Computed values

- cubic intermetallic TiCr2 in Fd-3m, Cd at infinite dilution: DFT-r2SCAN solution energy of Cd 2.19 eV, Cd solution enthalpy at saturation 2.45 eV, volume change per Cd solute atom 2.0 Å^3
- alpha-GaTe, scheme: MBD-FI, parts: layers: HSE06+MBD-FI E_exf (HSE06+MBD-FI) 12.7 meV/Å^2
- Ca7GeTa12O38 in R3, (01-12) surface: DFT-r2SCAN surface energy 0.92 J m⁻²
- Y3AlO6 in Cmc21: DD-r2SCANH with spin-orbit coupling DD-r²SCANH direct–fundamental gap difference Eg,dir − Eg 0.14 eV
- orthorhombic FeTe (iron telluride) in Cmme: r2SCAN+rVV10 elongation ratio of the Wulff shape 1.03, Wulff shape flatness 3.42, Wulff area fraction of the main facet family 64 %, weighted surface energy of the Wulff shape 0.37 J m⁻², formation energy of a 5 nm nanoparticle -0.006 eV per atom, sphericity (Wulff construction) 0.71
- LuOsB2 in Pnma: DFT-r2SCAN weighted surface energy of the Wulff shape 2.38 J m⁻², Wulff area fraction of the main facet family 21 %, Wulff shape flatness 1.16, elongation ratio of the Wulff shape 1.02, sphericity (Wulff construction) 0.96, formation energy of a 5 nm nanoparticle -0.465 eV per atom
- fluorite-type CoSi2, Ge at infinite dilution: DFT-r2SCAN solution energy of Ge 0.53 eV, Ge solution enthalpy at saturation 0.53 eV, volume change per Ge solute atom 2.8 Å^3, solute–vacancy binding energy of germanium 0.25 eV
- triclinic Mg4Sb2O9 in P-1: DFT-r2SCAN crystallographic density Dx 4.96 g/cm3, signed distance to the hull of all other phases (positive above) 15 meV/atom, E_coh per atom 4.84 eV per atom
- cubic AuBiAs (gold bismuth arsenide) in P213, (100) face: DFT-r2SCAN adsorption energy of intact O2 (r²SCAN) -0.46 eV
- PrRhAl in Pnma, (101) surface: DFT-r2SCAN work function Φ 2.94 eV
- YRu3Si2 in P6/mmm: DFT-PBEsol crystallographic density Dx 7.90 g/cm3, signed distance to the hull of all other phases (positive above) 103 meV/atom, N(EF) 0.94 per eV per atom
- defect chalcopyrite Al2CdTe4 in I-4: DFT-r2SCAN average volume per atom 33.1 Å³ per atom